DFT results

We ran PBEsol on CaZnO2 [P-4m2] and found that its total (electronic + ionic) dielectric constant is 11.3.
We ran r²SCAN on Sc2Se2S [Immm, no. 71] and found that its total (electronic + ionic) dielectric constant is 20.9.
We ran PBEsol on Ti2Pt2GeSn [R3m, no. 160] (remark: doubtful) and found that its total (electronic + ionic) dielectric constant is 24.9.
We ran r²SCAN on Ca3PbS4 [P4/mmm] and found that its total (electronic + ionic) dielectric constant is 21.4.
When Al2Ga3N5 [Imm2, no. 44] is calculated with PBEsol, the total (electronic + ionic) dielectric constant is 9.6.
We ran r²SCAN on NaLiAl2Se4 [I-4] and found that its total (electronic + ionic) dielectric constant is 7.1.
We ran PBEsol on AgKF6 [R-3m, no. 166] (at 1.5 GPa) and found that its total (electronic + ionic) dielectric constant is 5.6.
We ran SOGGA11 on Be2SrP2 [I4/mmm, no. 139] (remark: doubtful) and found that its total (electronic + ionic) dielectric constant is 20.9.
When Ba2SrBr5Cl [Cm, no. 8] is calculated with PBEsol, the total (electronic + ionic) dielectric constant is 8.3.
We ran r²SCAN on cotunnite hafnium dioxide [Pnma, no. 62] (ε_biax = +2.4% in the (001) plane) and found that its total (electronic + ionic) dielectric constant is 34.1. As measured, unstrained HfO2 (phase not stated) has a static permittivity of 25 (298 K).
We ran PBEsol on B5PAs2Sb2 [Imm2, no. 44] (remark: doubtful) and found that its total (electronic + ionic) dielectric constant is 11.1.
We ran r²SCAN on InBiS3 [R-3, no. 148] and found that its total (electronic + ionic) dielectric constant is 30.4.
We ran PBEsol on La3KCs2Se6 [C2/m, no. 12] and found that its total (electronic + ionic) dielectric constant is 13.4.
We ran r²SCAN on SnSrS3 [Pnma, no. 62] (remark: doubtful) and found that its total (electronic + ionic) dielectric constant is 27.8.
We ran PBEsol on Ca2Ba2O2SeTe [P3m1, no. 156] and found that its total (electronic + ionic) dielectric constant is 11.1.
We ran r²SCAN on Li2TiN2 [P-3m1] (-1.2% uniaxial strain along [1-100]) and found that its total (electronic + ionic) dielectric constant is 135.6.
We ran PBEsol on Rb2KAlF6 [P-3m1] and found that its total (electronic + ionic) dielectric constant is 5.3.
When ScRbTe2 [P6_3/mmc, no. 194] ((0001) plane strained biaxially by +1.6%, remaining dimensions unchanged) is calculated with r²SCAN, the total (electronic + ionic) dielectric constant is 14.5.
When antiferroelectric sodium cyanide is calculated with PBEsol, the total (electronic + ionic) dielectric constant is 6.3. As measured, NaCN (Fm-3m) has a static permittivity of 7.55.
When Li2In2Se3Te [C2] (on the lattice of Li2Ga2Se3Te) is calculated with r²SCAN, the total (electronic + ionic) dielectric constant is 8.5.
We ran PBEsol on Bi2SrBaO2Te3 [Cm, no. 8] (remark: doubtful) and found that its total (electronic + ionic) dielectric constant is 37.0.
We ran r²SCAN+D3(BJ) on MgCdSSe [Pm, no. 6] and found that its total (electronic + ionic) dielectric constant is 7.7.
We ran r²SCAN on SnInAlSrO6 [R3, no. 146] and found that its total (electronic + ionic) dielectric constant is 9.1.
When Ga2Zn3O6 [R3m, no. 160] is calculated with PBEsol (remark: doubtful), the total (electronic + ionic) dielectric constant is 12.5.